wolframite-type NaScW2O8, (010)-oriented surface | r2SCAN | surface energy γ: 0.36 J/m^2
Mn2Fe21B6 (Fm-3m, #225), (111)-oriented surface | r2SCAN | surface energy γ: 2.46 J/m^2
Sc5SbTe5 (C2/m, #12), (20-1)-oriented surface | r2SCAN | surface energy γ: 0.45 J/m^2
KBa7W8O32 (P1, #1), (1-10)-oriented surface | r2SCAN | surface energy γ: 0.52 J/m^2
Nb3WMo6 (P21/m, #11), (110)-oriented surface | r2SCAN | surface energy γ: 3.23 J/m^2
Na2CrF4 (P21/c), (11-1) surface | r2SCAN | surface energy γ: 0.30 J/m^2
NaPt2Ga4 (Pnma, #62), (102)-oriented surface | r2SCAN | surface energy γ: 0.83 J/m^2
TbAl (Cmcm, #63), (010)-oriented surface | r2SCAN | surface energy γ: 0.87 J/m^2
BaSnGe3O9 (P-6c2), (10-10) surface | r2SCAN (remark: may be polar) | surface energy γ: 1.35 J/m^2
Sc11Ru4 (Fm-3m, #225), (100)-oriented surface | r2SCAN | surface energy γ: 1.56 J/m^2
ReGaGe (P4/nmm), (110) surface | r2SCAN | surface energy γ: 1.92 J/m^2
LaPdTl (P-62m), (10-11) surface | r2SCAN | surface energy γ: 1.00 J/m^2
ScTaN2 (P63/mmc, #194), (10-11)-oriented surface | r2SCAN+rVV10 | surface energy γ: 3.05 J/m^2
Hg5Se4S (R3m), (11-20) surface | r2SCAN | surface energy γ: 0.20 J/m^2
Mg6CdIn (P-6m2, #187), (30-31)-oriented surface | r2SCAN | surface energy γ: 0.70 J/m^2
alpha-MnB2O4, (010)-oriented surface | r2SCAN+U | surface energy γ: 1.06 J/m^2
ZrNbTc2 (Fm-3m, #225), (110)-oriented surface | r2SCAN | surface energy γ: 2.64 J/m^2
TiNbN2 (P63/mmc), (10-10) surface | r2SCAN | surface energy γ: 2.05 J/m^2
Be2PbGeP4 (I-4, #82), (001)-oriented surface | r2SCAN | surface energy γ: 0.85 J/m^2
zinc rhodium oxide (Fd-3m, #227), (111)-oriented surface | r2SCAN | surface energy γ: 1.75 J/m^2
C15 ZrW2, (211)-oriented surface | r2SCAN | surface energy γ: 3.27 J/m^2
BaPtSn3 (I4mm, #107), (103)-oriented surface | r2SCAN | surface energy γ: 0.71 J/m^2
GaSnO2 (R-3m, #166), (01-18)-oriented surface | r2SCAN | surface energy γ: 0.43 J/m^2
In4AsP3 (Amm2, #38), (124)-oriented surface | r2SCAN+rVV10 | surface energy γ: 0.80 J/m^2